DFT results

r2SCAN run on elemental silicon-I, Pt_{Si}-Sb_{Si} pair, charge +1 (remark: such values missed their lab check; one k-point can split like atoms by about 0.3 eV; the frozen core may make Si's shifts 10 to 20% too large) finished: Si 2p XPS binding energy shift from the pristine host (initial-state approximation, one atom 4.9 Å away from the defect center) = 0.26 eV, Si 2p XPS binding energy shift from the pristine host (initial-state approximation, one atom 5.0 Å away from the defect center) = 0.16 eV